First-principles data

formula  space group  method  shear elastic modulus [GPa]  Young's modulus (Y) [GPa]
CaAg4Al  Cmmm  r2SCAN meta-GGA  30  80
Y5ThN4  C2/m  r2SCAN meta-GGA  71  177
MgSc2O4  Fd-3m  r2SCAN meta-GGA  81  207
Ta6W5Ir  Immm  r2SCAN meta-GGA  112  295
Cu3SbTe4  I-42m  r2SCAN meta-GGA  21  56
layered perovskite Sr2MoO4  -  DFT (PBEsol)  74  192
CaPb2TeO6  R-3  r2SCAN+rVV10  44  115
Sr2TeS  R-3m  r2SCAN meta-GGA  28  68
ScTi2Sn  Cmcm  DFT (PBEsol)  51  129
PrGaO3  Pnma  r2SCAN meta-GGA  90  231
FeBe12  I4/mmm  r2SCAN meta-GGA  126  280
Cu3PSe3S  Cm  r2SCAN+rVV10  31  83
Ca5Rh2  C2/c  r2SCAN meta-GGA  18  47
Eu3NbO6  P21/c  r2SCAN meta-GGA  60  158
Ag2SnSe3  Cmc21  r2SCAN meta-GGA  11  32
ZrTa2C3  Immm  r2SCAN meta-GGA  215  521